Simulation summary

mBJ gives CsAuO2 in C2/m a hole effective mass (harmonic mean over directions) of 1.660 m₀.
DFT-PBEsol predicts that Li3AlGa2O6 in P-31m (remark: doubtful) has a hole effective mass (harmonic mean over directions) of 1.191 m₀.
DFT-r2SCAN gives BeCdSSe in Pmm2 a hole effective mass (harmonic mean over directions) of 0.403 m₀, a shear modulus (VRH average) of 29.58 GPa, a Hill-averaged Young's modulus of 77.78 GPa, a Poisson's ratio (Voigt–Reuss–Hill average) of 0.315 and an aggregate compressional wave velocity VP of 4.868 km/s.
DFT-PBEsol gives orthorhombic perovskite MgGeO3 (remark: doubtful) a hole effective mass (harmonic mean over directions) of 1.526 m₀.
DFT-PBEsol predicts that KCuS in Cmcm has a hole effective mass (harmonic mean over directions) of 0.234 m₀, a shear modulus (VRH average) of 29.45 GPa, a Hill-averaged Young's modulus of 73.31 GPa, a Poisson's ratio (Voigt–Reuss–Hill average) of 0.245 and an aggregate compressional wave velocity VP of 4.952 km/s.
mBEEF gives CsSnO6I in P312 a hole effective mass (harmonic mean over directions) of 4.253 m₀.
DFT-r2SCAN predicts that Tl2TiBr6 in C2/m has a hole effective mass (harmonic mean over directions) of 1.395 m₀.
r2SCAN+D4 predicts that Sr4CaS5 in I4/mmm has a hole effective mass (harmonic mean over directions) of 0.567 m₀.